First-principles data

At the LDA level, I at the S position in trigonal Al4TeSe2S [No. 156] (1 in 4) (remark: doubtful) shows a total magnetization of the cell of 0.124 μB and a largest local spin magnetic moment μ_spin of 0.028 μB.

According to HSE06, a neutral Cr vacancy (site 2 of 2) in Cr2Ti2NbN5 [I4mm] (50-atom cell) (remark: not the ground state; doubtful) has a total magnetization of the cell of 25.55 μB.